crystal  case  method  remark  result
amorphous LaAlO$_{3}$ network  reaction La-O + HBr → La-Br + H-O of one molecule with one La-O bond, at one 2.36 Å bond picked as typical, with the attacked La bonded to 8 O, and the leaving O to 4 La at angles of 106°, 106° and 112° to the bond  r2SCAN+rVV10  this method missed its lab check on reaction energies; a learned potential made the glass; other bonds change too; the search is unsure in glasses with a metal; the molecule falls apart with no barrier; the attacked bond doesn't fully break; includes a lasting rearrangement of the glass  reaction Gibbs energy at 25 °C and 1 bar partial pressure of each gas 1.44 eV; reaction Gibbs energy at 400 °C and 1 bar partial pressure of each gas 2.05 eV; reaction Gibbs energy at 900 °C and 1 bar partial pressure of each gas 2.84 eV
h-BN-like bulk Al$_{0.75}$Sc$_{0.25}$N (layers kept flat) with 2.08% cation-site Si and 2.08% anion-site C substitution  stress-free, one quasi-random Al35Sc12SiCN47 cell  r²SCAN  not checked against measurements  ΔE vs. wurtzite (B4) 136.7 meV per formula unit
bare rutile SnO2(110)  O atom (in CHO2; bonded to C, and to Sn of the surface; one of 2 alike) of reacted HCOOH (split into CHO2 (on Sn) and H (on O)), coverage 0.78 per nm²  r2SCAN ΔSCF on r2SCAN+rVV10 geometries  its lab check passed, but had no case like this; other products may be lower  O 1s BE (vs. E$_{vac}$ of the adsorbate-free surface, one-point calibration to experiment) 538.90 eV; O 1s binding energy shift relative to the substrate peak 1.97 eV; O 1s CLS in the initial-state approximation, relative to the substrate peak 0.82 eV; relaxation contribution to the O 1s chemical shift with respect to the substrate peak 1.15 eV
solid Cu4Ni2(dmae)4(acac)2(OH)2Cl4  molecular crystal, space group P21/c, 2 formula units per primitive cell  PBE0-D4//rev-vdW-DF2  the same calculation in rev-vdW-DF2 missed its lab check on differences between like compounds; the crystal's electronic state is unsure  E$_{sub}$ (no ZPE or thermal corrections) 226.6 kJ/mol; heat of sublimation at 298 K (approximated as static energy − 2RT) 221.7 kJ/mol; D4 vdW part of the vibrationless sublimation energy 197.8 kJ/mol
A-type La$_{2}$O$_{3}$  N substitutional on O neighboring an O monovacancy, charge 0, spin 1/2, on the O site with 6 La at a mean 2.73 Å and the O site with 4 La at a mean 2.39 Å, about Cs symmetry, nucleus: N with 4 La at 2.33 to 2.41 Å, part of the defect, 4.62 Å from the atom with the most spin  PBEsol on HSE06 geometries  -  a$_{iso}$(¹⁴N) 0.56 MHz; nitrogen-14 anisotropic hyperfine parameter (A∥ − a)/2 0.15 MHz; C$_{Q}$(¹⁴N) 0.77 MHz; Voronoi atomic spin population ρ 0.023 electrons
tetragonal GeO$_{2}$  vanadium substitutional on Ge, charge -1, spin 1, about D2h symmetry, nucleus: Ge with 6 O at 1.85 to 1.93 Å, 3.42 Å from the atom with the most spin, mean of 4 alike  HSE06  the isotropic part lacks core polarization  isotropic component of the germanium-73 hyperfine tensor -3.14 MHz; ⁷³Ge anisotropic hf coupling A$_{aniso}$ (A∥ = A$_{iso}$ + 2A_aniso) -0.12 MHz
a Si vacancy with added H near the interface of SiO2 on Si(001) (model 2)  2.7 Å into the Si from interface 1  HSE06  one site in one model; shallow levels aren't counted  thermodynamically stable charge state with the Fermi level at the Si valence band maximum 0.00 e; defect charge state with the Fermi level at the Si conduction band edge -1 e
decomposition of MoOCl$_{4}$* to MoOCl$_{3}$* + Cl* over silicon-terminated Mo$_{3}$Si(110) with preadsorbed molybdenum (17.7 atoms/nm²)  1.35 nm² cell  RPBE//rev-vdW-DF2  an adsorbed state may be short-lived; it may split as it lands  E$_{a}$ from the adsorbed reactant 0.21 eV